We ran SCAN on the (001) surface of rock-salt PbTe [Fm-3m] (16.1 Å film) (remark: doubtful: it includes the strain energy of another functional's geometry) and found that its specific surface energy is 0.2 J/m2.
We ran DFT (r2SCAN) on Co substituting for Ru (site 2 of 2) in NbRu3 [P4/mmm] (under -1.6% of biaxial strain in the (001) plane, 1 in 24) and found that its substitutional energy is 0.2 eV.
When zircon-type YPO$_{4}$ is calculated with DFT-PBE, the ΔH$_{f}$ is -3.1 eV/atom.
When a slab model of the (11$\bar{2}$0) surface of Ga$_{2}$NAs (thickness t ≈ 7 Å (ordered-cell indices), P substitution at the outermost As sites) is calculated with WC, the E$_{vac}$ − E$_{VBM}$ is 5.1 eV.
When the Fe$_{2}$Ni$_{2}$AsP (11$\bar{2}$0) surface [R$\bar{3}$m, No. 166] (5.6 Å thin film) is calculated with DFT-PBEsol, the calculated band gap is 0.0 eV.
We ran r2SCAN+D3(BJ)-ATM on the neutral Ti vacancy (V$_{Ti}$) in TiTaAlC [P6$_{3}$mc, No. 186] (32-atom host supercell, chemical potentials taken from the elemental phases) and found that its E$_{f}$ is 5.2 eV.
We ran DFT-PBEsol on In-site Sn (Sn$_{In}$) in Y$_{2}$ScInN$_{4}$ [I$\bar{4}$m2, No. 119] (1/4 substitution) and found that its calculated widest gap in the density of states around E$_{F}$ is 0.789 eV and its calculated HOMO-LUMO gap is 0.000 eV.
We ran PBE0@PBE on the (11-20) surface of CdZn2Te3 [P3m1] (6.5 Å film) and found that its calculated minimum vertical band gap is 3.264 eV.
In experiments on bulk GaAs (sphalerite, F-43m), the band gap is 1.43 eV (at Γ). When the (110) surface of zinc-blende GaAs [F-43m] (12.2 Å film) is calculated with revPBE+D3, the calculated minimum vertical band gap is 1.048 eV.
We ran SCAN on Hf-site Sc (Sc$_{Hf}$) in MoSi2-type Hf$_{2}$Cu [I4/mmm, No. 139] (1/18 substitution) (remark: doubtful: it includes the strain energy of another functional's geometry) and found that its substitutional energy is 0.1 eV.
When ScZnInO$_{4}$ [R3m, No. 160] is calculated with DFT-PBEsol, the unit cell dimension a is 3.401 Å and the unit-cell edge length c is 26.43 Å.
When K$_{4}$HfZrF$_{12}$ [C2, No. 5] is calculated with SevenNet-l3i5 (machine-learned potential), the ΔH$_{f}$ is -3.5 eV/atom.
When a sheet of As is calculated with DFT-PBEsol (remark: doubtful: the cell's symmetry or starting geometry may have kept it from a lower structure), the unit cell dimension a is 3.698 Å, the lattice parameter b is 4.426 Å and the thickness t measured between outermost atomic centres is 2.402 Å.
When Se substituting for Cl in CaFCl [Pmmn] (under +1.2% of biaxial strain in the (100) plane, 12.5% Se) is calculated with HSE06@PBE, the calculated widest gap in the density of states around E$_{F}$ is 4.116 eV, the calculated HOMO-LUMO gap is 1.653 eV, the total spin moment per cell is 1 μB and the max. atomic spin moment m$_{s}$ is 0.346 μB.
We ran DFT (r2SCAN) on the GeS$_{2}$ (10$\bar{1}$0) surface [P3$_{2}$21, No. 154] (11.5 Å thin film) and found that its E$_{vac}$ − E$_{CBM}$ is 4.1 eV.
We ran PBE0@PBE on the HfSnO$_{4}$ (110) surface [I4$_{1}$/amd, No. 141] (9.6 Å thin film) and found that its E$_{vac}$ − E$_{CBM}$ is 4.5 eV.
We ran DFT-PBE on the (010) surface of HfTaNbC3 [Imm2] (6.7 Å film) and found that its electronic density of states near the Fermi level (within about 0.2 eV) is 0.214 states/eV per atom.
We ran DFT-PBE on the Mn$_{3}$Ge (111) surface [Pm$\bar{3}$m, No. 221] (6.2 Å thin film) and found that its electronic density of states near the Fermi level (within about 0.2 eV) is 1.255 states/eV per atom, its spin polarization near the Fermi level is -16.39 % and its max. atomic spin moment m$_{s}$ is 2.316 μB.
We ran PET-MAD-S 1.6 (machine-learned potential) on a neutral In antisite on the Ag site (In$_{Ag}$) in AgInSe$_{2}$ [P4/nmm, No. 129] (32-atom host supercell, chemical potentials taken from the elemental phases) and found that its E$_{f}$ is -1.0 eV.
When a neutral Cd antisite on the Te site (Cd$_{Te}$) in PbCdTe$_{2}$ [R$\bar{3}$m, No. 166] (28-atom host supercell, chemical potentials taken from the elemental phases) is calculated with MACE-MPA-0 (machine-learned potential), the E$_{f}$ is 1.0 eV.
When the (100) surface of PtNi5 [C2/m] (12.2 Å film) is calculated with DFT-PBEsol, the total magnetic moment per atom is 0.6 μB per atom.
We ran PBE+D3(BJ) on Al-site Zn (Zn$_{Al}$) in AlBNP [P3m1, No. 156] (1/9 substitution) and found that its unit cell dimension a is 3.175 Å, its unit-cell edge length c is 6.377 Å, its average of the 3 shortest interatomic distances from the doping site is 1.929 Å and its relative change in volume per atom is -0.541 %.
Experiment gives Al2Cu (I4/mcm) a = 6.066, c = 4.874 Å (θ (tetragonal)) and a density of 4.357 g/cm³ (C16). When theta-Al2Cu [I4/mcm] is calculated with DFT-PBE, the unit cell dimension a is 6.055 Å, the unit-cell edge length c is 4.886 Å, the density ρ is 4.357 g/cm3, the mean nearest-neighbor separation is 2.538 Å and the minimum nearest-neighbour distance is 2.443 Å.
When O-site Cl (Cl$_{O}$) (site 3 of 3) in ordered Mg$_{0.8}$Zn$_{0.2}$O [R$\bar{3}$m, No. 166] (1/20 substitution) is calculated with DFT-PBE, the unit cell dimension a is 3.058 Å, the unit-cell edge length c is 37.84 Å, the average of the 6 shortest interatomic distances from the doping site is 2.412 Å and the relative change in volume per atom is 4.975 %.
We ran DFT-PBE on the MnP (100) surface [Pnma, No. 62] (7.8 Å thin film) (remark: doubtful: it includes the strain energy of another functional's geometry) and found that its specific surface energy is 2.6 J/m2.
We ran r2SCAN+D3(BJ)-ATM on an isolated sheet of ordered Ge$_{0.5}$Si$_{0.5}$P [Cm, No. 8] (2 ML) (remark: doubtful) and found that its E$_{vac}$ − E$_{CBM}$ is 4.1 eV.
We ran MACE-MPA-0 (machine-learned potential) on Y$_{3}$As$_{2}$P [Immm, No. 71] and found that its G$_{VRH}$ is 53.03 GPa, its E$_{Hill}$ is 130.4 GPa, its maximum zone-centre phonon frequency ω$_{max}$ of the modelled cell is 254.1 1/cm, its mixing energy relative to YAs and YP in the Fm$\bar{3}$m structure is 4.524 meV/atom, its Voigt-Reuss-Hill Poisson ratio ν$_{VRH}$ is 0.230 and its isotropic aggregate V$_{P}$ is 5.435 km s⁻¹.
We ran DFT-PBE on N-site O (O$_{N}$) in VTiCN [R3m, No. 160] (with 14.3% oxygen) and found that its electronic density of states near the Fermi level (within about 0.4 eV) is 0.438 states/eV per atom.
In the lab, SnO (P4/nmm) shows an electron affinity of 3.8 eV (printed film about 4 nm thick, UPS). We ran r2SCAN+D3(BJ) on an isolated sheet of SnO [Pmn2$_{1}$, No. 31] (4 ML) and found that its E$_{vac}$ − E$_{CBM}$ is 3.3 eV.
When the Hf$_{2}$S (10$\bar{1}$0) surface [P6$_{3}$/mmc, No. 194] (11.6 Å thin film) is calculated with DFT-PBEsol, the workfunction is 4.0 eV.
We ran DFT-PBEsol on KLaTi$_{2}$O$_{6}$ [I$\bar{4}$2m, No. 121] (remark: doubtful) and found that its harmonic mean of the directional hole effective masses is 1.200 m₀.
We ran DFT-PBEsol on B$_{3}$Al$_{4}$NAs$_{6}$ [Cm, No. 8] and found that its unit cell dimension a is 6.225 Å, its lattice parameter b is 3.598 Å and its unit-cell edge length c is 21.39 Å.